{"compound": "WMoSe4", "space_group": "Amm2", "method": "Hartree-Fock", "remark": "doubtful: it includes the strain energy of another functional's geometry", "E − E(P-6m2 order, 0% unlike pairs) [meV atom⁻¹]": -3.543}